DFT results

Crystal  Symmetry  Theory  Mass density [g/cm3]  Decomposition energy (negative if stable) [meV atom⁻¹]  Electronic density of states at the Fermi level N(E_F) [per eV per atom]
BaFeO8P2  C2/m  r²SCAN+U  3.93  57  0.24